Simulation summary

Compound  System  Theory  Remark  Change in transition-state energy from the clean surface, with both energies relative to the gas [eV]
reaction of adsorbed RhCl(PF₃)₂ with adsorbed H to give adsorbed Rh(PF₃)₂ and adsorbed HCl on Rh(211) pre-covered with 11.2 H atoms per nm²  supercell area of 1.78 nm²  r²SCAN+rVV10//rev-vdW-DF2  the same calculation in rev-vdW-DF2 missed its lab check on clean surfaces' barriers; the clean surface was searched harder than the layer; only an estimate, as no saddle converged; the slab's lower magnetic state isn't used; a reactant or product has no intact minimum; the clean surface's value is doubtful  1.02
reaction Ru(dmbd)(CO)3* → Ru(CO)3* + dmbd* on Ru(10-15) precovered with 5.9 O per nm²  1.69 nm² cell, dmbd: 2,3-dimethylbutadiene  RPBE//rev-vdW-DF2  the layer rearranges into a higher form than its reference, and a lower one may exist; the search may have missed a lower arrangement of the layer; a lower path, on which other bonds change too, may exist; the clean surface was searched harder than the layer; DFT didn't follow the whole path; it binds differently on the clean surface  1.93